Computed values

GeIBr2 [C2/m] | GLLB-SC | hole eff. mass (directional harmonic avg.): 2.288 mₑ
α-La$_2$WO$_6$, under biaxial strain of -0.75% in the (001) plane | optB88-vdW | hole eff. mass (directional harmonic avg.): 3.055 mₑ | ΔE vs. the undeformed cell: 1.100 meV per atom | average of the two in-plane principal stresses (tension taken as positive): -1.503 GPa
AlGaS2Se [Cmc21], +0.8% biaxial strain in the (010) plane | r²SCAN+D3(BJ) | hole eff. mass (directional harmonic avg.): 0.756 mₑ | ΔE vs. the undeformed cell: 1.310 meV per atom | average of the two in-plane principal stresses (tension taken as positive): 1.351 GPa
K$_2$SrZn$_2$Se$_3$S [P1, No. 1], P1 ordering, 44% unlike pairs | PBEsol (remark: doubtful: it relaxed to a cell whose proportions differ from the given one's by over 8%) | hole eff. mass (directional harmonic avg.): 0.740 mₑ | relative energy vs. Cm ordering: -5.868 meV per atom
La2S2HF [P-6m2] | PBEsol | hole eff. mass (directional harmonic avg.): 1.037 mₑ | Voigt–Reuss–Hill shear modulus: 51.74 GPa | Hill-averaged Young's modulus: 130.5 GPa | C11: 183.3 GPa | C12: 78.10 GPa
ZnTe [P6$_4$22, No. 181], under biaxial strain of -3% in the (10-10) plane | SG4 | hole eff. mass (directional harmonic avg.): 0.101 mₑ | ΔE vs. the undeformed cell: 15.78 meV per atom | average of the two in-plane principal stresses (tension taken as positive): -3.408 GPa; vs experiment: unstrained ZnTe (zincblende, F-43m): hole mass = 0.65 m_e
CO2 [P42/mnm] | sX-LDA (remark: doubtful) | hole eff. mass (directional harmonic avg.): 3.240 mₑ
LaBiCu$_2$O$_4$ [P-3m1, No. 164] | WC | hole eff. mass (directional harmonic avg.): 2.109 mₑ | Voigt–Reuss–Hill shear modulus: 22.57 GPa | Hill-averaged Young's modulus: 63.35 GPa | C11: 152.0 GPa | C12: 72.15 GPa